Computed values

ScRu2Si2 [I4/mmm] by r²SCAN → net magnetization 0.00 μB per atom
Bi2FeTe5 [P1] by r2SCAN+rVV10 → net magnetization 0.00 μB per atom
Ag3RuS8 [P1] by the RPA on formation and cohesion (on r2SCAN's orbitals) → E_coh (RPA) 3.05 eV atom⁻¹, E_f (RPA) 0.01 eV atom⁻¹
Cr2GeN [Cmcm] by r²SCAN → calculated E_gap 0.00 eV
FeZrO4 [P2_1/c] by r2SCAN+U → maximum local magnetic moment 3.30 μ_B, magnetisation μ0M 0.00 T, E(lowest non-FM order) − E(FM) -9 meV per magnetic atom
BaV2Sb2 [Pmm2] by r²SCAN → mass per unit volume 5.96 g/cm³, energy relative to competing phases 75 meV/atom, cohesive energy Ec 3.88 eV atom⁻¹, density of states at the Fermi level 0.43 per eV per atom
V2SiO4 [Imma] by the RPA on the spins' coupling (on r2SCAN+U's orbitals) → RPA ferromagnetic stabilization energy -244 meV per magnetic atom
Fe3InO6 [Cm] by r2SCAN+U → calculated minimum direct energy gap 2.54 eV
Hf2VAu [P4/nmm] by r²SCAN → maximum local magnetic moment 1.24 μ_B, magnetisation μ0M 0.00 T, abs(P(EF)) 0.00 %, E(lowest non-FM order) − E(FM) -29 meV per magnetic atom
Zn2ZrO4 [Pmn2_1] by r²SCAN → mass per unit volume 5.54 g/cm³, energy relative to competing phases 44 meV/atom, cohesive energy Ec 5.35 eV atom⁻¹
SrTaSO7 [P-1] by r²SCAN → ΔHf -2.47 eV atom⁻¹
NbRuIn2Sn3 [P-421m] by r²SCAN → volume 22.0 Å^3/atom
GaAlSbSe [P-3m1] by r2SCAN+rVV10 → net magnetization 0.00 μB per atom
Zn3Sn3P4 [I-4m2] by r2SCAN+rVV10 → mass per unit volume 4.82 g/cm³, energy relative to competing phases 66 meV/atom, cohesive energy Ec 3.12 eV atom⁻¹, density of states at the Fermi level 0.14 per eV per atom
Th2Pt2Cd [P4/mbm] by r²SCAN → bulk elastic modulus 120 GPa
Y6Co13Cu5 [Amm2] by r²SCAN → volume 14.8 Å^3/atom
Mn2VTe5 [C2/m] by r2SCAN+rVV10 → mass per unit volume 6.44 g/cm³, energy relative to competing phases 38 meV/atom, cohesive energy Ec 3.51 eV atom⁻¹, density of states at the Fermi level 0.45 per eV per atom
LiSc2VN4 [P21/c], no spin by r²SCAN → calculated minimum direct energy gap 1.19 eV
SrSnNbN3 [Pna2_1] by r²SCAN → net magnetization 0.00 μB per atom
ZrSnF6 [C2/m], spin polarization neglected by r2SCAN+rVV10 → mass per unit volume 5.06 g/cm³, cohesive energy Ec 5.32 eV atom⁻¹; vs measured: ZrSnF6 (phase not stated): density 4.21 g/cm³ (298 K)
Al6Ge [C222] by r²SCAN → volume 17.1 Å^3/atom
Nb5Ge3 [I4/mcm] by r2SCAN+DMFT at 600 K with a fixed double counting → magnetic-ion PDOS normalized to the total DOS at the poorer DMFT gap edge (0 when the gap is absent or determined by a wide band) 0.00 %
VNiSi [Pnma] by r²SCAN → mass per unit volume 6.26 g/cm³, energy relative to competing phases -51 meV/atom, cohesive energy Ec 5.28 eV atom⁻¹, density of states at the Fermi level 0.24 per eV per atom
TiSe2 [R-3m], element: Mg by derived from the filling of voids (a learned potential's choice of filling) → Mg insertion capacity 233 mAh/g
YFeAsO6 [P4_2/mmc] by r2SCAN+U+rVV10 → net magnetization 0.00 μB per atom
HfTiMnNiSi2 [P31m] by r2SCAN+rVV10 → ΔHf -0.74 eV atom⁻¹
TiMo3B8 [Pm] by r²SCAN → mass per unit volume 6.65 g/cm³, energy relative to competing phases 53 meV/atom, cohesive energy Ec 6.49 eV atom⁻¹, density of states at the Fermi level 0.31 per eV per atom
MnRuCu3As [P4/nmm] by r²SCAN → ΔHf -0.03 eV atom⁻¹
CaCu3Al2Os2O12 [Pn-3], no spin by r2SCAN+U → ΔHf -1.82 eV atom⁻¹
CuSiO3 [Pnma] by r2SCAN+U+rVV10 → maximum local magnetic moment 0.72 μ_B, magnetisation μ0M 0.00 T, E(lowest non-FM order) − E(FM) -16 meV per magnetic atom
Mn4Al3Si5 [C2] by r²SCAN → volume 11.9 Å^3/atom
AgCuCdGeSe4 [I-4], (103) surface plane by r2SCAN+rVV10 → surface energy γ 0.51 J/m2